Relaxed structures from a DFT study of interstitial H near the interface of monoclinic ZrO2(001) on amorphous SiO2

They can include metastable forms and reference structures, such as a clean host or a free molecule. Learned potentials proposed many of the starting structures, and made any amorphous part.

A periodic cell (HO178Si39Zr50, charge +1), relaxed in r2SCAN:
268
Lattice="11.5549 0 0 0.1303 11.6515 0 0 0 26.6745" pbc="T T T"
O 0.553 4.119 0.046
O 10.604 1.851 0.101
O 2.914 8.706 0.095
O 8.028 8.909 0.098
O 3.486 11.416 0.063
O 1.191 6.804 0.202
O 6.228 4.19 0.3
O 2.809 2.295 0.49
O 9.747 5.358 0.528
O 0.61 9.386 0.495
O 7.519 0.27 0.615
Zr 5.749 11.487 0.653
O 5.492 7.061 0.781
Zr 3.561 6.819 0.986
Zr 10.097 9.079 0.977
Zr 0.812 2.253 1.231
Zr 7.842 4.523 1.231
Zr 9.207 0.788 1.396
Zr 4.781 3.21 1.374
Zr 2.444 10.182 1.547
Zr 0.149 5.632 1.58
Zr 6.884 8.047 1.664
O 1.219 0.321 1.791
O 8.393 2.711 1.82
O 3.668 4.916 1.769
O 5.928 9.811 1.897
O 10.757 7.425 2.033
O 5.519 1.466 2.366
O 10.214 10.782 2.418
O 7.815 6.214 2.471
O 0.922 3.815 2.551
O 3.325 8.442 2.589
O 8.702 8.73 2.737
O 10.916 1.755 2.758
O 6.357 4.046 2.834
O 1.744 6.324 2.816
O 3.908 11.052 2.79
O 3.55 2.858 3.229
O 10.411 5.159 3.237
O 8.195 0.556 3.293
O 1.254 9.811 3.274
O 5.94 7.642 3.51
Zr 0.223 0.001 3.678
Zr 7.209 2.314 3.702
Zr 2.659 4.647 3.719
Zr 9.587 7.029 3.734
Zr 4.891 9.427 3.768
Zr 4.013 1.063 4.028
Zr 1.797 8.006 4.138
Zr 8.751 10.39 4.105
Zr 10.951 3.385 4.16
Zr 6.384 5.737 4.174
O 1.964 0.765 4.447
O 8.938 3.047 4.541
O 4.375 5.423 4.503
O 6.729 10.096 4.498
O 11.336 7.593 4.614
O 5.907 1.326 5.058
O 1.31 3.665 5.118
O 8.285 5.978 5.144
O 10.632 10.637 5.082
O 3.675 8.315 5.192
O 11.252 1.472 5.372
O 6.667 3.806 5.412
O 2.099 6.122 5.441
O 9.046 8.45 5.42
O 4.431 10.803 5.39
O 3.62 2.086 5.915
O 1.379 9.074 5.941
O 10.578 4.44 5.982
O 8.352 11.415 5.958
O 6.013 6.659 6.088
Zr 1.613 1.741 6.319
Zr 6.348 11.042 6.334
Zr 8.55 4.088 6.378
Zr 3.972 6.413 6.408
Zr 10.951 8.689 6.391
Zr 9.985 0.417 6.738
Zr 5.361 2.762 6.726
Zr 0.778 5.109 6.795
Zr 7.768 7.41 6.82
Zr 3.137 9.732 6.779
O 2.192 11.547 7.119
O 9.073 2.262 7.191
O 4.414 4.566 7.174
O 6.8 9.207 7.17
O 11.433 6.924 7.3
O 6.255 1.06 7.704
O 1.647 3.399 7.736
O 10.972 10.371 7.71
O 8.643 5.713 7.819
O 4.039 8.03 7.822
O 0.112 1.288 7.989
O 7.084 3.65 8.026
O 4.84 10.593 8.005
O 2.482 5.968 8.079
O 9.445 8.265 8.115
O 8.89 0.081 8.591
O 4.277 2.423 8.563
O 1.996 9.354 8.553
O 11.218 4.751 8.664
O 6.716 7.101 8.745
Zr 7.973 1.89 8.948
Zr 1.075 11.187 8.942
Zr 3.356 4.243 8.992
Zr 5.73 8.888 9.018
Zr 10.325 6.582 9.136
Zr 4.756 0.595 9.326
Zr 0.11 2.919 9.376
Zr 9.466 9.926 9.441
Zr 7.175 5.253 9.46
Zr 2.524 7.612 9.48
O 2.732 0.186 9.769
O 7.463 9.618 9.828
O 9.696 2.457 9.939
O 5.153 4.933 9.88
O 0.555 7.147 10.001
O 6.643 0.833 10.324
O 2.005 3.172 10.32
O 11.35 10.184 10.315
O 9.034 5.43 10.478
O 4.442 7.819 10.469
O 0.413 0.989 10.581
O 7.39 3.328 10.581
O 5.177 10.299 10.645
O 2.875 5.609 10.675
O 9.783 7.979 10.84
O 4.346 1.655 11.096
O 2.15 8.963 11.177
O 11.332 3.885 11.313
O 9.071 11.012 11.293
Zr 2.294 1.335 11.446
O 6.769 6.174 11.573
Zr 9.277 3.659 11.659
Zr 4.776 5.941 11.67
Zr 7.128 10.524 11.725
Zr 6.181 2.219 11.836
Zr 0.128 8.311 11.799
Zr 3.876 9.457 11.999
Zr 10.872 11.604 12.031
Zr 1.537 4.644 12.059
O 5.084 3.925 12.527
Zr 8.485 7.068 12.465
O 7.558 8.805 12.486
O 3.08 11.324 12.541
O 1.529 6.9 12.604
O 2.589 2.946 12.861
O 11.242 9.905 12.867
O 7.213 0.657 13.012
O 9.714 1.607 12.986
O 0.919 0.681 13.105
O 7.695 3.06 13.095
O 4.066 7.681 13.065
O 9.451 4.963 13.179
O 5.45 10.6 13.243
O 10.593 7.11 13.27
O 3.322 5.361 13.352
O 4.849 1.71 13.617
Si 4.022 3.24 13.573
O 0.494 4.826 13.712
Si 2.76 6.858 13.653
Si 8.281 1.688 13.756
Si 2.062 11.33 13.913
Si 10.69 5.62 14.017
O 2.085 9.651 14.007
Si 5.042 0.179 14.245
O 8.139 6.944 14.449
O 3.667 11.523 14.917
O 3.896 3.521 15.119
O 2.308 7.358 15.131
O 10.321 11.231 15.112
H 10.887 0.215 15.326
O 8.091 1.695 15.37
Si 1.741 8.854 15.424
O 1.337 0.036 15.502
O 5.934 0.294 15.567
O 10.529 5.431 15.614
O 0.176 8.942 15.728
O 9.088 9.051 15.705
Si 8.282 7.647 15.883
Si 10.419 9.88 16.026
Si 2.788 11.221 16.334
Si 6.805 1.419 16.354
O 6.818 7.909 16.492
O 5.952 2.79 16.584
Si 4.559 3.636 16.574
O 2.634 9.627 16.567
O 4.711 5.216 16.846
O 9.024 6.813 17.082
Si 10.328 5.869 17.155
O 3.283 0.364 17.542
O 3.451 3.018 17.57
O 0.086 6.696 17.64
O 10.508 10.322 17.572
O 4.592 7.78 17.699
O 7.166 0.78 17.786
Si 6.107 8.375 17.851
O 6.334 9.97 17.935
Si 4.174 6.234 17.997
O 2.587 6.11 18.18
O 10.149 4.669 18.264
Si 3.036 1.726 18.422
O 1.472 1.721 18.768
Si 1.161 6.477 18.833
Si 7.073 11.144 18.775
Si 10.175 10.677 19.108
O 4.956 5.745 19.325
O 6.663 7.755 19.254
O 8.559 10.753 19.316
O 10.789 0.415 19.478
O 4.026 1.668 19.666
O 1.302 7.834 19.676
Si 10.803 4.42 19.759
O 0.627 5.279 19.783
Si 0.355 1.485 19.931
O 10.829 9.526 20.044
O 6.027 11.442 19.974
O 11.136 2.881 20.095
Si 6.152 6.485 20.12
O 7.394 5.494 20.356
O 1.833 10.232 20.505
Si 0.729 9.031 20.571
Si 4.856 0.775 20.725
O 9.826 4.897 20.956
O 1.169 0.998 21.266
O 5.833 1.77 21.522
O 3.69 0.015 21.593
Si 8.354 5.043 21.579
O 5.507 6.877 21.563
Si 2.216 11.34 21.643
O 5.257 4.255 22.051
O 0.583 8.574 22.119
O 7.775 3.618 22.164
Si 6.268 3.039 22.402
Si 5.081 5.755 22.653
O 8.338 6.212 22.727
O 1.754 10.703 23.082
O 3.588 5.877 23.196
Si 0.786 9.425 23.479
O 6.081 2.494 23.925
O 6.06 5.889 23.937
Si 7.468 6.645 24.043
O 10.911 9.907 24.035
O 7.221 8.218 24.297
O 10.223 0.702 24.393
O 1.731 4.702 24.414
O 11.346 2.998 24.469
O 8.395 10.476 24.543
O 3.559 1.445 24.627
Si 3.243 5.193 24.632
O 1.38 8.478 24.646
O 10.812 5.527 24.807
Si 4.837 2.444 24.938
Si 9.918 10.857 24.862
O 4.174 3.909 24.999
Si 0.347 4.381 25.111
Si 11.2 1.619 25.254
Si 7.382 9.472 25.328
O 8.24 6.066 25.354
O 1.145 1.06 25.701
O 3.47 6.227 25.801
Si 9.787 6.254 25.821
O 6.044 10.262 25.75
Si 2.778 1.091 26.009
O 10.234 7.767 26.058
Si 1.413 8.288 26.245
O 5.276 1.843 26.399
O 10.065 10.855 26.484

A periodic cell (HO178Si39Zr50, net moment 1 μB), relaxed in r2SCAN:
268
Lattice="11.5549 0 0 0.1303 11.6515 0 0 0 26.6745" pbc="T T T"
O 10.614 1.871 0.119
O 0.563 4.135 0.062
O 2.931 8.714 0.119
O 8.042 8.926 0.115
O 3.501 11.432 0.071
O 1.195 6.821 0.212
O 6.256 4.199 0.304
O 2.827 2.313 0.494
O 9.763 5.379 0.535
O 0.627 9.405 0.51
O 7.537 0.291 0.62
Zr 5.767 11.509 0.669
O 5.498 7.079 0.809
Zr 3.566 6.831 1.032
Zr 10.114 9.096 0.999
Zr 0.827 2.267 1.248
Zr 7.863 4.539 1.247
Zr 9.223 0.803 1.415
Zr 4.805 3.221 1.372
Zr 0.165 5.647 1.599
Zr 2.465 10.199 1.569
Zr 6.899 8.062 1.683
O 1.241 0.338 1.8
O 8.418 2.729 1.834
O 3.698 4.92 1.786
O 5.95 9.831 1.908
O 10.774 7.441 2.043
O 5.538 1.479 2.353
O 10.234 10.797 2.429
O 7.834 6.231 2.48
O 0.944 3.83 2.564
O 3.349 8.461 2.612
O 10.935 1.77 2.765
O 6.379 4.059 2.841
O 1.781 6.339 2.813
O 8.722 8.746 2.753
O 3.932 11.068 2.801
O 3.576 2.87 3.238
O 10.429 5.173 3.245
O 8.212 0.571 3.303
O 1.274 9.827 3.285
O 5.965 7.661 3.529
Zr 0.241 0.019 3.695
Zr 7.232 2.334 3.721
Zr 2.686 4.657 3.735
Zr 9.606 7.047 3.756
Zr 4.92 9.447 3.79
Zr 4.034 1.079 4.046
Zr 8.772 10.408 4.129
Zr 10.973 3.399 4.179
Zr 6.406 5.749 4.192
Zr 1.823 8.022 4.16
O 1.985 0.783 4.45
O 4.398 5.436 4.512
O 6.756 10.11 4.513
O 8.962 3.052 4.558
O 11.361 7.603 4.621
O 5.928 1.344 5.058
O 1.336 3.679 5.128
O 8.307 5.994 5.149
O 10.656 10.656 5.091
O 3.707 8.328 5.209
O 11.272 1.491 5.368
O 6.693 3.819 5.417
O 2.124 6.138 5.445
O 9.075 8.466 5.434
O 4.46 10.819 5.402
O 3.643 2.095 5.929
O 1.407 9.086 5.945
O 10.604 4.462 5.986
O 8.376 11.438 5.974
O 6.036 6.665 6.102
Zr 1.632 1.758 6.329
Zr 8.573 4.101 6.4
Zr 3.995 6.421 6.431
Zr 10.979 8.707 6.408
Zr 6.373 11.053 6.364
Zr 5.39 2.772 6.748
Zr 10.01 0.441 6.767
Zr 0.804 5.131 6.812
Zr 7.787 7.424 6.843
Zr 3.176 9.735 6.8
O 2.222 11.551 7.103
O 9.122 2.298 7.235
O 4.433 4.575 7.182
O 6.828 9.219 7.183
O 11.467 6.949 7.316
O 6.279 1.073 7.705
O 1.669 3.417 7.743
O 11 10.382 7.706
O 8.673 5.724 7.815
O 4.076 8.031 7.843
O 0.144 1.309 7.958
O 7.089 3.665 8.022
O 4.869 10.596 8.019
O 2.502 5.98 8.085
O 9.47 8.277 8.133
O 2.026 9.355 8.547
O 8.947 0.103 8.617
O 4.312 2.438 8.59
O 11.238 4.779 8.666
O 6.758 7.115 8.762
Zr 1.121 11.194 8.921
Zr 7.997 1.919 8.998
Zr 3.383 4.252 9.013
Zr 5.769 8.9 9.067
Zr 10.348 6.607 9.155
Zr 4.776 0.597 9.355
Zr 0.141 2.946 9.385
Zr 7.201 5.248 9.473
Zr 2.587 7.625 9.511
Zr 9.48 9.938 9.47
O 2.76 0.193 9.755
O 7.485 9.656 9.84
O 5.18 4.934 9.897
O 0.575 7.196 10.045
O 9.757 2.369 10.057
O 6.715 0.804 10.29
O 2.031 3.189 10.329
O 11.383 10.222 10.321
O 9.068 5.464 10.447
O 0.478 1.036 10.471
O 4.488 7.813 10.491
O 7.455 3.346 10.584
O 2.896 5.624 10.671
O 5.171 10.316 10.667
O 9.833 8.045 10.868
O 4.356 1.595 11.139
O 2.201 8.955 11.156
O 11.357 3.925 11.302
O 9.133 11.004 11.338
Zr 2.347 1.337 11.482
O 6.801 6.189 11.602
Zr 9.293 3.73 11.684
Zr 4.806 5.91 11.704
Zr 7.107 10.675 11.737
Zr 10.734 0.245 11.847
Zr 0.199 8.368 11.776
Zr 6.238 2.16 11.898
Zr 1.573 4.649 12.074
Zr 3.92 9.466 12.079
O 5.097 3.885 12.543
Zr 8.452 7.18 12.493
O 7.524 8.873 12.486
O 1.544 6.929 12.576
O 2.861 11.2 12.567
O 2.614 2.957 12.886
O 0.139 10.252 12.859
O 0.836 0.871 12.962
O 9.79 1.755 13.002
O 7.381 0.697 13.075
O 7.744 3.139 13.13
O 4.107 7.661 13.089
O 9.486 5.1 13.15
O 3.322 5.378 13.312
O 10.635 7.263 13.298
O 5.426 10.642 13.256
Si 4.062 3.175 13.593
Si 2.768 6.866 13.646
Si 1.495 11.01 13.559
O 4.817 1.65 13.691
O 0.495 4.905 13.698
Si 8.364 1.792 13.806
Si 10.718 5.742 14.007
O 2.134 9.408 13.964
Si 5.058 0.138 14.37
O 8.136 6.992 14.482
O 3.985 3.624 15.101
O 10.24 11.149 15.116
O 2.289 7.214 15.164
O 3.926 11.349 15.232
O 1.417 11.495 15.169
H 10.8 0.154 15.275
O 8.23 1.837 15.431
Si 1.704 8.719 15.401
O 6.186 0.322 15.498
O 10.559 5.53 15.608
O 0.111 8.842 15.618
Si 8.236 7.619 15.95
O 9.049 9.023 15.883
Si 10.423 9.819 16.049
Si 2.657 11.123 16.165
Si 6.917 1.468 16.358
O 6.764 7.887 16.536
O 5.994 2.797 16.592
Si 4.592 3.629 16.581
O 2.47 9.553 16.564
O 4.729 5.19 16.964
O 8.937 6.715 17.125
Si 10.302 5.86 17.168
O 2.667 0.352 17.473
O 3.451 2.935 17.481
O 10.668 10.303 17.569
O 11.565 6.732 17.713
O 4.537 7.802 17.712
O 7.224 0.815 17.806
Si 6.047 8.417 17.867
O 6.322 10.01 17.928
Si 4.125 6.255 18.033
O 10.167 4.617 18.242
O 2.531 6.105 18.164
Si 2.907 1.692 18.332
Si 7.128 11.155 18.76
O 1.458 2.03 18.927
Si 1.125 6.47 18.861
Si 10.255 10.688 19.08
O 8.632 10.732 19.238
O 6.583 7.836 19.297
O 10.85 0.441 19.441
O 4.038 1.411 19.424
O 4.845 5.846 19.423
O 1.309 7.807 19.728
Si 10.764 4.413 19.77
O 0.601 5.253 19.8
Si 0.338 1.552 19.992
O 6.151 11.435 20.03
O 10.873 9.556 20.065
O 11.014 2.884 20.223
Si 6.08 6.571 20.168
O 7.319 5.565 20.358
O 1.878 10.222 20.524
Si 4.865 0.752 20.633
Si 0.76 9.035 20.594
O 9.761 4.975 20.911
O 1.156 0.987 21.296
O 5.723 1.899 21.366
O 3.712 0.048 21.571
Si 8.298 5.088 21.554
O 5.494 6.965 21.636
Si 2.242 11.35 21.646
O 7.719 3.65 22.11
O 5.215 4.337 22.067
O 0.602 8.592 22.146
Si 6.203 3.083 22.334
Si 5.064 5.823 22.702
O 8.309 6.23 22.728
O 1.801 10.713 23.095
O 3.575 5.946 23.252
Si 0.82 9.447 23.498
O 6.03 2.462 23.833
O 6.054 5.919 23.981
Si 7.469 6.666 24.06
O 10.948 9.94 24.054
O 7.231 8.24 24.313
O 10.228 0.723 24.411
O 1.745 4.695 24.431
O 11.345 3.018 24.486
O 3.544 1.454 24.626
O 8.421 10.483 24.555
Si 3.248 5.203 24.663
O 1.407 8.498 24.666
O 10.833 5.552 24.818
Si 4.835 2.441 24.908
Si 9.939 10.873 24.881
O 4.198 3.918 24.976
Si 0.355 4.396 25.129
Si 11.206 1.638 25.273
Si 7.4 9.492 25.346
O 8.261 6.086 25.357
O 1.15 1.077 25.717
Si 9.804 6.279 25.831
O 6.064 10.284 25.759
O 3.474 6.205 25.856
Si 2.786 1.105 26.02
O 10.247 7.793 26.065
Si 1.43 8.305 26.265
O 5.296 1.857 26.368
O 10.084 10.872 26.501

A periodic cell (HO178Si39Zr50, charge +1), relaxed in r2SCAN:
268
Lattice="11.5549 0 0 0.1303 11.6515 0 0 0 26.6745" pbc="T T T"
O 10.607 1.859 0.113
O 0.562 4.12 0.055
O 2.929 8.698 0.11
O 8.04 8.913 0.11
O 3.494 11.416 0.07
O 1.194 6.807 0.209
O 6.242 4.181 0.305
O 2.824 2.296 0.494
O 9.761 5.362 0.537
O 0.625 9.39 0.501
O 7.532 0.277 0.618
Zr 5.764 11.492 0.646
O 5.498 7.06 0.805
Zr 3.565 6.814 1.013
Zr 10.111 9.082 0.986
Zr 0.822 2.254 1.236
Zr 7.854 4.526 1.238
Zr 9.219 0.791 1.404
Zr 4.793 3.203 1.364
Zr 0.161 5.633 1.586
Zr 2.458 10.183 1.556
Zr 6.894 8.051 1.671
O 1.233 0.323 1.8
O 8.408 2.716 1.834
O 3.689 4.906 1.787
O 5.939 9.817 1.904
O 10.772 7.428 2.044
O 5.532 1.469 2.36
O 10.227 10.787 2.428
O 7.829 6.218 2.477
O 0.936 3.818 2.558
O 3.34 8.448 2.605
O 8.716 8.734 2.749
O 10.929 1.759 2.761
O 6.373 4.05 2.842
O 1.77 6.326 2.813
O 3.918 11.054 2.805
O 3.563 2.853 3.239
O 10.423 5.16 3.245
O 8.204 0.557 3.302
O 1.263 9.811 3.279
O 5.958 7.646 3.524
Zr 0.234 0.002 3.681
Zr 7.221 2.318 3.71
Zr 2.677 4.643 3.722
Zr 9.599 7.031 3.741
Zr 4.909 9.43 3.777
Zr 4.027 1.063 4.038
Zr 1.813 8.008 4.143
Zr 8.764 10.395 4.115
Zr 10.963 3.386 4.165
Zr 6.398 5.738 4.179
O 1.977 0.767 4.455
O 4.39 5.423 4.513
O 6.747 10.096 4.513
O 8.951 3.042 4.556
O 11.352 7.588 4.624
O 5.92 1.326 5.066
O 1.323 3.662 5.126
O 8.296 5.978 5.149
O 10.646 10.638 5.09
O 3.693 8.311 5.203
O 11.259 1.472 5.366
O 6.68 3.803 5.425
O 2.112 6.122 5.441
O 9.064 8.45 5.433
O 4.45 10.8 5.402
O 3.636 2.081 5.937
O 1.396 9.079 5.94
O 10.593 4.446 5.988
O 8.367 11.423 5.974
O 6.027 6.657 6.101
Zr 1.621 1.746 6.316
Zr 8.565 4.09 6.387
Zr 3.986 6.408 6.414
Zr 10.971 8.694 6.394
Zr 6.364 11.042 6.35
Zr 10.002 0.423 6.748
Zr 5.379 2.756 6.743
Zr 0.794 5.12 6.796
Zr 7.778 7.413 6.827
Zr 3.16 9.724 6.783
O 2.215 11.544 7.115
O 9.103 2.273 7.226
O 4.426 4.559 7.181
O 6.82 9.211 7.189
O 11.456 6.936 7.318
O 6.277 1.058 7.721
O 1.659 3.408 7.745
O 10.985 10.372 7.712
O 8.657 5.718 7.819
O 4.063 8.026 7.835
O 0.133 1.298 7.959
O 7.102 3.651 8.037
O 4.855 10.591 8.021
O 2.493 5.971 8.075
O 9.459 8.265 8.134
O 2.009 9.346 8.544
O 8.918 0.082 8.624
O 4.309 2.423 8.607
O 11.226 4.767 8.666
O 6.74 7.108 8.76
Zr 1.11 11.184 8.915
Zr 7.984 1.89 8.968
Zr 3.369 4.242 8.998
Zr 5.744 8.889 9.044
Zr 10.338 6.59 9.143
Zr 4.76 0.58 9.355
Zr 0.133 2.934 9.367
Zr 7.183 5.256 9.462
Zr 2.566 7.61 9.488
Zr 9.475 9.915 9.455
O 2.747 0.185 9.78
O 5.169 4.932 9.882
O 7.476 9.634 9.853
O 9.723 2.393 10.01
O 0.561 7.178 10.043
O 6.662 0.828 10.342
O 2.023 3.168 10.331
O 11.361 10.213 10.324
O 0.448 1.027 10.478
O 9.048 5.447 10.461
O 4.466 7.797 10.478
O 7.413 3.324 10.591
O 2.88 5.61 10.655
O 5.174 10.279 10.664
O 9.82 8.02 10.874
O 2.18 8.94 11.148
O 4.363 1.572 11.172
O 11.341 3.898 11.297
O 9.109 10.961 11.358
Zr 2.311 1.33 11.493
O 6.79 6.17 11.591
Zr 9.288 3.701 11.669
Zr 4.786 5.93 11.678
Zr 7.125 10.548 11.75
Zr 0.188 8.338 11.777
Zr 10.725 0.194 11.854
Zr 6.203 2.213 11.867
Zr 1.562 4.637 12.06
Zr 3.884 9.455 12.066
O 5.087 3.893 12.516
Zr 8.476 7.093 12.491
O 7.539 8.822 12.515
O 1.539 6.906 12.574
O 2.845 11.196 12.558
O 2.609 2.95 12.88
O 0.142 10.222 12.858
O 7.287 0.709 12.994
O 0.813 0.852 12.966
O 9.729 1.716 12.957
O 7.696 3.126 13.119
O 4.096 7.654 13.075
O 9.483 5.053 13.154
O 5.433 10.682 13.192
O 3.324 5.362 13.293
O 10.627 7.21 13.288
Si 4.049 3.204 13.594
Si 2.765 6.847 13.644
Si 1.489 10.992 13.569
O 4.835 1.686 13.69
O 0.498 4.869 13.692
Si 8.309 1.762 13.769
Si 10.72 5.696 14.016
O 2.144 9.393 13.954
Si 5.058 0.151 14.342
O 8.128 6.943 14.464
O 3.983 3.645 15.101
O 10.235 11.123 15.078
O 2.293 7.197 15.158
O 3.912 11.339 15.166
O 1.416 11.476 15.172
H 10.747 0.16 15.289
O 8.21 1.788 15.388
Si 1.717 8.706 15.399
O 6.178 0.291 15.477
O 10.558 5.487 15.609
O 0.124 8.832 15.603
O 9.061 8.984 15.821
Si 8.239 7.588 15.932
Si 10.42 9.796 16.024
Si 2.676 11.112 16.15
Si 6.906 1.438 16.345
O 6.771 7.869 16.517
O 2.496 9.542 16.548
O 5.991 2.77 16.565
Si 4.598 3.621 16.582
O 4.754 5.175 16.971
O 8.947 6.698 17.109
Si 10.306 5.834 17.171
O 2.73 0.339 17.449
O 3.455 2.927 17.474
O 10.641 10.288 17.541
O 11.576 6.703 17.699
O 4.547 7.781 17.704
O 7.224 0.788 17.786
Si 6.058 8.392 17.858
O 6.329 9.986 17.913
Si 4.136 6.237 18.039
O 10.162 4.598 18.245
O 2.542 6.081 18.155
Si 2.92 1.679 18.328
Si 7.127 11.132 18.752
O 1.455 1.986 18.894
Si 1.134 6.442 18.855
Si 10.251 10.663 19.064
O 8.629 10.712 19.23
O 6.601 7.809 19.282
O 10.851 0.413 19.421
O 4.04 1.415 19.432
O 4.854 5.831 19.429
O 1.314 7.779 19.722
Si 10.769 4.388 19.77
O 0.608 5.224 19.789
Si 0.34 1.522 19.973
O 10.875 9.524 20.032
O 6.144 11.418 20.012
O 11.021 2.855 20.207
Si 6.096 6.551 20.166
O 7.335 5.545 20.358
O 1.877 10.196 20.513
Si 4.866 0.735 20.631
Si 0.759 9.01 20.58
O 9.774 4.946 20.917
O 1.16 0.963 21.277
O 5.731 1.869 21.374
O 3.712 0.022 21.561
Si 8.308 5.061 21.557
O 5.512 6.946 21.635
Si 2.242 11.325 21.633
O 7.726 3.624 22.11
O 5.223 4.315 22.061
O 0.588 8.576 22.134
Si 6.21 3.06 22.333
Si 5.071 5.802 22.694
O 8.316 6.199 22.736
O 1.797 10.693 23.084
O 3.58 5.923 23.24
Si 0.815 9.428 23.486
O 6.031 2.447 23.835
O 6.052 5.896 23.982
Si 7.468 6.639 24.059
O 10.947 9.922 24.055
O 7.235 8.216 24.31
O 10.224 0.708 24.406
O 1.74 4.687 24.422
O 11.343 3.004 24.479
O 3.541 1.435 24.622
Si 3.247 5.185 24.649
O 8.418 10.467 24.55
O 1.403 8.477 24.655
O 10.827 5.536 24.816
Si 4.832 2.424 24.902
Si 9.937 10.858 24.873
O 4.189 3.898 24.979
Si 0.353 4.382 25.118
Si 11.2 1.625 25.265
Si 7.4 9.47 25.334
O 8.251 6.064 25.367
O 1.144 1.067 25.721
O 3.473 6.188 25.846
Si 9.798 6.258 25.829
O 6.062 10.263 25.752
Si 2.781 1.09 26.015
O 10.241 7.772 26.068
Si 1.428 8.289 26.253
O 5.289 1.837 26.366
O 10.079 10.859 26.497
